Calculated properties

With r²SCAN, we obtain for BaNiS3U (Cmcm, No. 63) a magnetic moment at the Ni site of -0.31 μB and a magnetic moment at the U site of 2.04 μB.